Simulation summary

Task: estimate the r2SCAN result for Ca2ZrSnO6 (space group I4/m) (remark: doubtful).
Answer: hole effective mass (harmonic mean over directions) 1.523 mₑ

Q: What does rev-vdW-DF2 give for Pb3CuO4 (space group Fmm2)?
A: The hole effective mass (harmonic mean over directions) is 2.788 mₑ and the max. atomic spin moment ms is 0.406 Bohr magnetons.

Q: What does r2SCAN give for GaInO3 (space group C2/m) (16 GPa)?
A: The hole effective mass (harmonic mean over directions) is 1.958 mₑ.

Task: estimate the PBEsol result for NbAsO5 (space group P4/nmm) (remark: doubtful).
Answer: hole effective mass (harmonic mean over directions) 2.457 mₑ

Task: estimate the PBEsol result for Cu7AgO4 (space group P2/m) (under biaxial strain of +0.75% in the (010) plane) (remark: doubtful).
Answer: hole effective mass (harmonic mean over directions) 0.848 mₑ

Q: What does PBE give for Mg3PbS4 (space group R3m) (2 GPa) (remark: doubtful)?
A: The hole effective mass (harmonic mean over directions) is 2.109 mₑ.

Task: estimate the r2SCAN result for CrMoO6 (space group Amm2) (under biaxial strain of +0.75% in the (001) plane).
Answer: hole effective mass (harmonic mean over directions) 1.535 mₑ, strain energy Es 0.746 meV/atom and average in-plane stress (tensile positive) 1.297 GPa

Task: estimate the r2SCAN result for Pb2SbTaO6 (space group Amm2).
Answer: hole effective mass (harmonic mean over directions) 0.502 mₑ

Q: What does r2SCAN give for cubic TiPbO3 (space group Pm-3m)?
A: The hole effective mass (harmonic mean over directions) is 0.449 mₑ.

Q: What does PBE give for Sc3AlB2N6 (space group Cm) (at 5 GPa) (remark: doubtful)?
A: The hole effective mass (harmonic mean over directions) is 2.364 mₑ.

Q: What does PBE+D3(BJ) give for demicheleite-(Br) (BiSBr) (+1.2% strain applied along the [010] axis)?
A: The hole effective mass (harmonic mean over directions) is 0.739 mₑ, the strain energy Es is 0.544 meV/atom and the longitudinal stress in uniaxial tension (+) or compression (−) is 0.543 GPa.

Q: What does r2SCAN give for Al2GaInSe6 (space group Cm) (remark: doubtful)?
A: The hole effective mass (harmonic mean over directions) is 0.841 mₑ.